r2SCAN gives monoclinic yttrium aluminum silicide (Y<sub>2</sub>Al<sub>3</sub>Si<sub>2</sub>) (space group C2/m) a bulk elastic modulus of 92 GPa.